{"compound": "amorphous aluminum potassium calcium silicon oxide (Al0.38K0.25Ca0.21Si0.16O1.225)", "method": "r²SCAN+rVV10", "remark": "a learned potential made the glass; this method failed its lab check; its conductivities tend to be low", "vibrational thermal conductivity at 600 K in the Allen–Feldman model [W/m-K]": 0.867}
{"compound": "a-Y2O3", "system": "Lu_Y, site average", "method": "HSE06", "remark": "this method missed its lab check; a learned potential made the glass; only 3 of 6 sites gave a value", "vertical level position in the gap measured from EV, charge change +1 to 0 [eV]": 2.08, "Ec − E_vert(+1→0) [eV]": 3.09}
{"compound": "amorphous tin gallium oxide (Sn0.64Ga0.36O1.82)", "method": "r²SCAN+rVV10", "remark": "a learned potential made the glass; this method failed its lab check; its conductivities tend to be low", "vibrational thermal conductivity at 600 K in the Allen–Feldman model [W/m-K]": 0.978}
{"compound": "a-Al2HfO5", "system": "Y_Hf, averaged over sites, EF − Ev = 0, μ(Y) = E(hcp Y) and μ(Hf) = E(hcp Hf) per atom", "method": "r²SCAN", "remark": "the same calculation in HSE06 failed its lab check; a learned potential made the glass", "E_f (q = 0) [eV]": 2.45, "E_f (q = -1) [eV]": 2.74}